Task: estimate the HSE06 on r2SCAN geometries result for an O atom (of a hydroxyl; neighbours In at 2.22 Å (which has 5 O), In at 2.27 Å (5 O), In at 2.33 Å (5 O); H at 0.980 Å; 0.98 Å from the defect) at an O vacancy holding two H (charge +2; as one H on metal and a hydroxyl; the missing O was bonded to 2 In, 1 Ga and 1 Zn; nearest metals Ga at 1.9 Å, In at 2.2 Å, In at 2.6 Å, Zn at 2.6 Å and Zn at 3.5 Å) in low-density a-InGaZnO4 model with ρ = 4.75 g·cm⁻³ (remark: such values missed their lab check; a learned potential made the glass).
Answer: nuclear quadrupole coupling constant C_Q of ¹⁷O -5.24 MHz and electric-field-gradient (EFG) asymmetry η 0.77